DFT results

Formula & Space group & Case & Functional & Remark & Result \\
\hline
rocksalt magnesium oxide & #225 & Al–vacancy pair moving on the Mg sublattice, charge state -1 & DFT-HSE06 & - & three-dimensional migration energy 2.18 eV; highest transition-state energy among solute hops 2.18 eV \\
InAs0.889Sb0.111 & #216 & disordered solid solution & r2SCAN+rVV10 & - & atomic volume 28.8 Å^3/atom \\
HP2-silicon disulfide & #14 & H interstitial defect, growth conditions giving the lowest defect formation energy & r2SCAN with HSE06 band edges & - & defect formation energy ΔHD,q (q = +1, EF = EV) -0.38 eV; defect formation energy ΔHD,q (q = -1, EF = EV) 4.30 eV \\
RuPSe & #14 & F substituting for Se & DFT-HSE06 & - & (0/+) CTL above the VBM 0.14 eV; (0/+) CTL below the CBM 0.68 eV; (−/0) CTL above the VBM 0.56 eV; (−/0) CTL below the CBM 0.26 eV \\
Pt2TeS6 & P-31m & - & r2SCAN+rVV10 & - & E_exfol 18.3 meV/Å^2; exfoliation energy 68 meV/atom; exfoliation energy from a more stable stacking 20.2 meV/Å^2 \\
monoclinic zirconia & - & interstitial C (C_i) diffusion, charge state -2 & RPA+ on HSE06's orbitals & this method missed its lab check & (1 0 0) in-plane migration barrier 2.00 eV \\
SnS0.5Te0.5 & #62 & disordered solid solution & r2SCAN+rVV10 & - & formation enthalpy -0.37 eV per atom \\
Na8GeAs4 & #227 & interstitial As & DFT-HSE06 & - & (0/+) CTL above the VBM 0.68 eV; (0/+) CTL below the CBM 0.02 eV \\
rutile-type iridium oxide & - & dilute C substituting for O & DFT-r2SCAN & with a chemical potential of -1.42 eV for the replaced atom & solution energy referenced to the solute's elemental chemical potential 1.66 eV \\
C4H4CaO6 & C2/c & O vacancy, site 8f at 0.1 0.46 0.8 & DD-RSH-CAM & - & (0/2+) CTL above the VBM 2.81 eV; (0/2+) CTL below the CBM 6.29 eV \\
MnSn(BO3)2 & R-3 & (10-14) surface, ending in O over O and MnSnB2O2, from the bulk band edges & r2SCAN+U & - & E_vac − E_CBM 3.63 eV \\
wurtzite aluminum nitride & - & vacant N site, growth conditions giving the lowest defect formation energy & r2SCAN with HSE06 band edges & - & defect formation energy ΔHD,q (q = +3, EF = EV) -2.91 eV; defect formation energy ΔHD,q (q = +2, EF = EV) -2.06 eV; defect formation energy ΔHD,q (q = +1, EF = EV) -1.01 eV; defect formation energy ΔHD,q (q = 0, EF = EV) 3.26 eV; defect formation energy ΔHD,q (q = -1, EF = EV) 8.22 eV; defect formation energy ΔHD,q (q = -2, EF = EV) 13.65 eV \\